Computed values

ZnO, uniaxial strain ε = -2% along [11-20] by Tersoff (force field) → E_strain 2.712 meV/atom, uniaxial tensile stress (negative in compression) -3.914 GPa
AgCuCl2 (space group P3m1), -2.4% biaxial strain in the (0001) plane by DFT-PBE → E_strain 3.113 meV/atom, ⟨σ_∥⟩ (tension positive) -0.824 GPa